Calculated properties

compound; space group; case; method; volume per atom [Å³/atom]
hexagonal InPt2Sc; No. 194; -; DFT (PBEsol); 18
orthorhombic HfSeH2; No. 31; [100] axis strained uniaxially by +2%; DFT (PBEsol); 12
Sr2CuZn; R3m; +3.6% uniaxial strain along [11-20]; PET-MAD-S 1.6 (machine-learned potential); 34
trigonal ordered In0.25Al0.75N; No. 156; [0001] axis strained uniaxially by +1%; PET-MAD-S 1.6 (machine-learned potential); 12